Pb3Se2S [Cmcm] was studied in PBEsol, where its incompressibility equals 53 GPa. Within PBEsol, La5PtZn4 [P4/mmm, tetragonal] is found to have an incompressibility of 59 GPa. Within SevenNet-l3i5 (machine-learned potential), LuWN3 [C2/c, monoclinic] is found to have an incompressibility of 110 GPa. Ni3PtSi4 [Pm, monoclinic] was studied in PET-OMat-S (machine-learned potential), where its incompressibility equals 167 GPa. rutile TiO2 was studied in r2SCAN, where its incompressibility equals 236 GPa. In experiments on it, the bulk modulus is 222 GPa (rutile, 298 K). Within SevenNet-0 (machine-learned potential), Ba5SrSO5 [Cm] is found to have an incompressibility of 49 GPa. Li2BaSrSb2 [P-3m1, trigonal] was studied in PBEsol, where its incompressibility equals 34 GPa. LaYNiCu [Amm2] was studied in PBEsol, where its incompressibility equals 65 GPa.